First-principles data

## hexagonal LaO₃H₃
Boltzmann equation in r2SCAN results
⟨Γ/ω⟩ (phonon BTE, r2SCAN, 300 K): 95.30 %